First-principles data

Calculations on charge-compensated Pb-doped Hf0.5Zr0.5O2, space group Pbcn (No. 60), 3.12% cation-site doping, 1.56% of O sites vacant (no applied stress, one SQS realization with cell contents Zr16Hf15PbO63) with r²SCAN (remark: not checked against measurements) yield an energy relative to the polar Pca21 phase of 54.5 meV per formula unit.
Calculations on antipolar Pbca-Hf0.5Zr0.5O2 with 3.12% of the host cations replaced by indium and 3.12% by tantalum (no applied stress, one SQS realization with cell contents Hf15Zr15InTaO64) with r2SCAN+rVV10 (remark: not checked against measurements) yield an energy relative to the polar Pca21 phase of -17.1 meV per formula unit.
With r²SCAN, we obtain for cation-anion co-doped ZrO2 (Ga on 12.5% of metal sites, F on 6.25% of anion sites) in the antipolar orthorhombic Pbca phase (no applied stress, one SQS realization with cell contents Zr28Ga4O60F4) (remark: not checked against measurements) an energy relative to the polar Pca21 phase of 19.1 meV per formula unit.
With LDA, we obtain for barium-doped HfO2, monoclinic P21/c polymorph, 6.25% cation-site substitution, 3.12% of O sites vacant as compensation (no applied stress, one SQS realization with cell contents Hf30Ba2O62) (remark: not checked against measurements) an energy relative to the polar Pca21 phase of 2.9 meV per formula unit.
Calculations on antipolar orthorhombic (Pbca) ZrO2 where Sn occupies 3.12% of the cation sites and uncompensated vacancies occupy 1.56% of the O sites (no applied stress, one SQS realization with cell contents Zr31SnO63) with HSE06 on r2SCAN+rVV10 geometries (remark: not checked against measurements) yield an energy relative to the polar Pca21 phase of -1.3 meV per formula unit.
With GGA-PBEsol, we obtain for P21/c-phase Hf0.5Zr0.5O2 doped with germanium (6.25% of cations) and containing uncompensated oxygen vacancies (3.12% of oxygen sites) (no applied stress, one SQS realization with cell contents Hf15Zr15Ge2O62) (remark: not checked against measurements) an energy relative to the polar Pca21 phase of -33.1 meV per formula unit.
With HSE06 on r2SCAN+rVV10 geometries, we obtain for t-ZrO2:Lu (P42/nmc) with 18.8% Lu on the cation sublattice and 4.69% charge-compensating V_O on the O sublattice (no applied stress, one SQS realization with cell contents Zr26Lu6O61) (remark: the same calculation in r2SCAN+rVV10 missed its lab check; the polar phase is strongly distorted; nearer to cubic than to tetragonal) an energy relative to the polar Pca21 phase of -56.9 meV per formula unit.
With HSE06 on r2SCAN+rVV10 geometries, we obtain for t-ZrO2:Pb (P42/nmc) with 6.25% Pb on the cation sublattice and 3.12% charge-compensating V_O on the O sublattice (no applied stress, one SQS realization with cell contents Zr30Pb2O62) (remark: the same calculation in r2SCAN+rVV10 missed its lab check) an energy relative to the polar Pca21 phase of 11.8 meV per formula unit.
With r2SCAN+rVV10, we obtain for t-HfO2:Ni (P42/nmc) with 3.12% Ni on the cation sublattice and 1.56% charge-compensating V_O on the O sublattice (no applied stress, one SQS realization with cell contents Hf31NiO63) (remark: this method missed its lab check; the tetragonal cell is distorted, and is tetragonal only on average) an energy relative to the polar Pca21 phase of 58.7 meV per formula unit.
Calculations on lutetium-doped Hf0.5Zr0.5O2, monoclinic P21/c polymorph, 12.5% cation-site substitution, 3.12% of O sites vacant as compensation (no applied stress, one SQS realization with cell contents Hf14Zr14Lu4O62) with GGA-PBEsol (remark: not checked against measurements) yield an energy relative to the polar Pca21 phase of -37.9 meV per formula unit.
Calculations on antipolar orthorhombic (Pbca) Hf0.5Zr0.5O2 with Ge on 18.8% of the cation sites (stress-free, one quasi-random Hf13Zr13Ge6O64 cell) with LDA (remark: not checked against measurements; the polar phase is strongly distorted) yield an energy relative to the polar Pca21 phase of 51.2 meV per formula unit.
With r²SCAN, we obtain for tetragonal (P42/nmc) HfO2 with Zr on 25% of the cation sites, with the dopants filling adjacent cation planes in turn, normal to the polar phase's b axis (stress-free, Hf24Zr8O64 cell) (remark: the same calculation in r2SCAN+rVV10 missed its lab check) an energy relative to the polar Pca21 phase of 69.6 meV per formula unit.
Calculations on the nonpolar orthorhombic Pbcn polymorph of Hf0.5Zr0.5O2 at cation fractions of 3.12% Lu and 3.12% Ta (no applied stress, one SQS realization with cell contents Hf15Zr15LuTaO64) with r2SCAN+rVV10 (remark: not checked against measurements) yield an energy relative to the polar Pca21 phase of 82.2 meV per formula unit.
With r2SCAN+rVV10, we obtain for Gd,Ti-codoped m-Hf0.5Zr0.5O2 (P21/c), 6.25% Gd and 3.12% Ti per cation site, compensating V_O on 1.56% of O sites (no applied stress, one SQS realization with cell contents Zr15Hf14Gd2TiO63) (remark: not checked against measurements) an energy relative to the polar Pca21 phase of -31.4 meV per formula unit.
Calculations on tetragonal Hf0.5Zr0.5O2 (P42/nmc) whose cation sites are 3.12% Y and 3.12% Sc and whose O sites are 1.56% vacant for charge compensation (no applied stress, one SQS realization with cell contents Hf15Zr15YScO63) with r2SCAN+rVV10 (remark: this method missed its lab check) yield an energy relative to the polar Pca21 phase of 24.6 meV per formula unit.
Calculations on antipolar Pbca ZrO2 co-doped with 6.25% La and 6.25% Ga on the cation sublattice and charge-compensated by 3.12% vacancies on the O sublattice (no applied stress, one SQS realization with cell contents Zr28La2Ga2O62) with GGA-PBEsol (remark: not checked against measurements; the polar phase is strongly distorted) yield an energy relative to the polar Pca21 phase of 2.9 meV per formula unit.